DFT results

Crystal; Space group; Case; Functional; Result
NaAg3ZrSe4; P-43m; -; GGA-PBEsol; atomic volume 26.8 Å3/atom
ZrMo2SiC4(11-20) surface; P3m1; 5.1 Å thick film; r2SCAN meta-GGA; electron work function 3.97 eV